Computed values

According to r2SCAN meta-GGA, the Mo5V2 (001) surface (space group C2/m) (film thickness 13.6 Å) has a mean density of states in a window of roughly ±0.2 eV centred on E_F of 0.656 states/eV per atom.
At the GGA-PBEsol level, PdPt2Ni2Co (space group I-4m2) shows a mean density of states in a window of roughly ±0.4 eV centred on E_F of 1.415 states/eV per atom, a degree of spin polarisation around E_F of -33.93 % and a maximum local spin moment of 1.853 μ_B.
At the GW (G0W0 from HSE06) level, BaPtO3 (space group P63mc) shows a computed electronic band gap of 4.4 eV.
According to MS-B86bl, the point defect Ti_Ta (q = 0) in TaTi5Sb2 (space group P-4m2) (32-atom cell, chemical potentials of the pure elements) (remark: doubtful: it includes the strain energy of another functional's geometry) has an E_f of -0.4 eV.
According to LAK, the Mg2BaAs2 (100) surface (space group I4/mmm) (film thickness 17.2 Å) (remark: doubtful: it includes the strain energy of another functional's geometry) has an E_surf of 0.9 J/m².
At the GGA-PBEsol level, the CuScBaTe3 (001) surface (space group P2_1/m) (film thickness 9.2 Å) shows an E_surf of 0.3 J/m².
At the rev-vdW-DF2 level, I substituting for Se (next to 3 Nb) in NbMoS2Se2 (space group P3m1) (1 in 8) shows an energy of substitution of 0.0 eV.
At the DFT-LDA level, FeSN (space group Pmn2_1) shows a mean density of states in a window of roughly ±0.4 eV centred on E_F of 0.390 states/eV per atom, a degree of spin polarisation around E_F of -27.26 % and a maximum local spin moment of 0.803 μ_B.
According to PET-OMat-S+D3(BJ) (machine-learned potential), the point defect v_As (q = 0) (next to 4 In) in Ga2In4P3As3 (space group P-4m2) (24-atom cell, chemical potentials of the pure elements) has an E_f of 2.0 eV.
According to rev-vdW-DF2, the point defect v_Ba (q = 0) in TaTiBa2O6 (space group Fm-3m) (40-atom cell, chemical potentials of the pure elements) (remark: doubtful: it includes the strain energy of another functional's geometry) has an E_f of 3.7 eV.
At the HSE06 hybrid DFT level, a neutral N interstitial in CuNi5Te8 (space group I-4m2) (28-atom cell, from the pure elements) (remark: doubtful: it includes the strain energy of another functional's geometry) shows an E_f of 3.0 eV.
According to GGA-PBEsol, Ni2CoMn (space group P4/mmm) has a mean density of states in a window of roughly ±0.4 eV centred on E_F of 1.354 states/eV per atom, a degree of spin polarisation around E_F of 20.19 % and a maximum local spin moment of 2.586 μ_B.
At the HISS level, the In2Tl3I5 (100) surface (space group C2/m) (film thickness 14.0 Å) (remark: doubtful: the cells may differ in a second way, such as a distortion that only some of them made, so their differences needn't come from the stated change) shows a valence band maximum below the vacuum level of 5.9 eV.
At the r2SCAN meta-GGA level, the point defect Al_Zn in ZnSr2O2I2 (space group C2/m) (1 in every 6 substituted) shows a M_tot per cell of 1 μ_B and a maximum local spin moment of 0.068 μ_B.
At the SOGGA11 level, CdHgZn2S3Se (space group Cm) shows a cell volume per atom of 25 A^3/atom.
At the r2SCAN meta-GGA level, SnZn4Au3Ba2 (space group P-4m2) shows a cell parameter a of 4.642 Å and a unit cell dimension c of 10.78 Å.
At the TASK level, the In4RbI5 (100) surface (space group I4/m) (film thickness 10.9 Å) shows a valence band maximum below the vacuum level of 5.1 eV.
According to DFT-LDA, CuThAsO (space group P4/nmm) has a computed electronic band gap of 0.0 eV.
At the GGA-PBEsol level, Al8CaSr3 (space group Cm) shows a cell parameter a of 9.950 Å, a lattice constant b of 5.747 Å and a unit cell dimension c of 9.981 Å.
According to r2SCAN meta-GGA, PdAgPt4Ge2 (space group Cm) has a density of 15.16 g/cm^3, an avg. NN distance r_NN of 2.488 Å, an avg. distance from Pd to its 13 NNs of 2.882 Å and an avg. distance from Ag to its 13 NNs of 2.866 Å.
At the BEEF-vdW level, the AlAu2Hf (10-10) surface (space group P6_3/mmc) (film thickness 3.8 Å) shows a computed electronic band gap of 0.0 eV.
According to PET-OMAD-S (machine-learned potential), ZnSiSb2 (space group I-42d) has a Voigt–Reuss–Hill shear modulus of 30.47 GPa, a Hill Young's modulus E_H of 76.41 GPa, a C11 of 79.24 GPa, a C12 of 37.82 GPa, a C13 of 38.38 GPa and a C33 of 78.16 GPa.
According to r2SCAN meta-GGA, the point defect Ge_Sn (q = 0) (next to 2 C) in Sn2Si6C5Ge3 (space group Pm) (periodic cell with 32 atoms) has a mean density of states in a window of roughly ±0.4 eV centred on E_F of 0.150 states/eV per atom.
At the HSE06 hybrid DFT level, the SbPS4 (110) surface (space group C222_1) (film thickness 5.4 Å) shows a computed minimum direct band gap of 3.295 eV.